DFT results

- Ga_As substitutional defect near the Al2O3/In0.5Ga0.5As(001) interface (cation-terminated In0.5Ga0.5As face), 5.0 Å into the In0.5Ga0.5As from interface 1, the upper cation-terminated (001) face of In0.5Ga0.5As against Al2O3, at a site bonded to 2 Ga + 2 In: DFT-r2SCAN (remark: one site in one model; shallow levels aren't counted) stable charge across the gap of In0.5Ga0.5As 0.00 e
- near-interface Ga vacancy in a pseudomorphic In0.5Ga0.5As/InP(001) heterostructure, 5.2 Å into the In0.5Ga0.5As from interface 1, at a site bonded to 4 As: DFT-HSE06 (remark: one site in one model; shallow levels aren't counted; the defect moves or rebonds away from this site) stable charge across the gap of In0.5Ga0.5As 1 e